First-principles data

With DFT-r2SCAN, we obtain for Al4C2SSe (space group I-4) an E_f of -0.68 eV atom⁻¹.
Calculations on Ni₄In (space group Imma) with DFT-HSE06 (remark: doubtful: it includes the strain energy of another functional's geometry) yield an E_f of -0.07 eV atom⁻¹.
Calculations on ordered Ta₁.₅Nb₀.₅WAg (space group Pmm2) with DFT (LDA) (remark: doubtful: it includes the strain energy of another functional's geometry) yield an E_f of 0.18 eV atom⁻¹.
With DFT-r2SCAN, we obtain for CsHgScCl₆ (space group P312) an E_f of -1.85 eV atom⁻¹.
With r2SCAN+D4, we obtain for Li₄UO₅ (space group I4/m) an E_f of -2.74 eV atom⁻¹. As measured, Li4UO5 (I4/m) has a formation enthalpy of -2639.4 kJ/mol (298.15 K, solution calorimetry).
With rev-vdW-DF2, we obtain for TiCrIr6 (space group P-6m2) (remark: doubtful: it includes the strain energy of another functional's geometry) an E_f of -0.46 eV atom⁻¹.
With DFT (LDA), we obtain for Mn₂IrRh₂PtAl₂ (space group I-4) (remark: doubtful: it includes the strain energy of another functional's geometry) an E_f of -0.51 eV atom⁻¹.
With SCAN, we obtain for PtCoGeSi (space group Pm) (remark: doubtful: it includes the strain energy of another functional's geometry) an E_f of -0.56 eV atom⁻¹.
With DFT-PBEsol, we obtain for Hf2Co2Zn (space group Immm) an E_f of -0.39 eV atom⁻¹.
Calculations on TiNbSb (space group P4/nmm) with MS0 yield an E_f of -0.38 eV atom⁻¹.
Calculations on WTaSi₄C₆ (space group P3m1) with DFT-PBEsol yield an E_f of 0.07 eV atom⁻¹.
With AM05, we obtain for Sc5Tl3 (space group P4/mmm) (remark: doubtful: it includes the strain energy of another functional's geometry) an E_f of -0.26 eV atom⁻¹.